Computed values

Within PBEsol on HSE06 geometries, Zn on Si's site next to interstitial Cu in diamond cubic Si in Fd-3m (charge 0, spin 1/2, about Cs symmetry, nucleus: Si with 3 Si at 2.34 to 2.36 Å, 1 Zn at 2.42 Å and 1 Cu at 2.64 Å, 3.93 Å from the atom with the most spin) is found to have an integrated spin magnetization in the atom's Voronoi volume of 0.007 electrons.